DFT results

indium nitride, substitutional Ga on the In site, neutral charge state / DFT-PBEsol (remark: the host's gap nearly or wholly closes in this functional) / on-site force constant of Ga along the softest direction: 13.7 eV/Å² / middle eigenvalue of the on-site force-constant matrix of Ga: 14.0 eV/Å² / Ga self-force constant along the stiffest principal axis: 14.0 eV/Å²
tetragonal germanium dioxide, substitutional Ga on the Ge site, q = -1 / DFT (r2SCAN) / on-site force constant of Ga along the softest direction: 16.6 eV/Å² / middle eigenvalue of the on-site force-constant matrix of Ga: 17.1 eV/Å² / Ga self-force constant along the stiffest principal axis: 29.1 eV/Å²
4H-silicon carbide (P6_3mc, No. 186), substitutional Ga on the C site, 4H, C(h) site, charge state +1, 2 unpaired electrons / hybrid DFT (HSE06) (remark: its small supercell probably lowers the symmetry; from a small supercell, whose images affect the defect strongly) / on-site force constant of Ga along the softest direction: 14.5 eV/Å² / middle eigenvalue of the on-site force-constant matrix of Ga: 14.7 eV/Å² / Ga self-force constant along the stiffest principal axis: 24.6 eV/Å²
sapphire (alumina), substitutional Ga on the Al site, charge state -2, Ga relaxed off-center / hybrid DFT (HSE06) / on-site force constant of Ga along the softest direction: 5.0 eV/Å² / middle eigenvalue of the on-site force-constant matrix of Ga: 12.0 eV/Å² / Ga self-force constant along the stiffest principal axis: 12.0 eV/Å²
indium arsenide, substitutional Ga on the In site, neutral charge state / DFT (r2SCAN) (remark: the host's gap nearly or wholly closes in this functional) / direction-independent on-site spring constant k of gallium: 7.7 eV/Å²
zincblende boron nitride, substitutional Ga on the B site, neutral charge state / hybrid DFT (HSE06) / direction-independent on-site spring constant k of gallium: 39.0 eV/Å²
zincblende GeSi, substitutional Ga on the Si site, ordered host, defect in charge state -1 / DFT-PBEsol / direction-independent on-site spring constant k of gallium: 10.3 eV/Å²
zincblende aluminum phosphide, substitutional Ga on the Al site, neutral charge state / DFT-PBEsol / direction-independent on-site spring constant k of gallium: 9.9 eV/Å²
aluminum arsenide, substitutional Ga on the Al site, neutral charge state / hybrid DFT (HSE06) / direction-independent on-site spring constant k of gallium: 9.5 eV/Å²